Calculated properties

When orthorhombic GaAlPd2Mg6 (space group Pmm2) is calculated with HSE12s, the theoretical bandgap energy is 0.0 eV. When tetragonal TiRu4Nb3 (space group I4/mmm) is calculated with PBEsol, the compression modulus is 249 GPa. When NiPtPdCu (space group F-43m) is calculated with HSE06, the theoretical bandgap energy is 0.0 eV. When trigonal NiCs2TeO6 (space group P-3m1) is calculated with PET-OMAD-S (machine-learned potential), the elastic modulus C44 is 4.63 GPa and the isotropic Poisson ratio (VRH) is 0.307.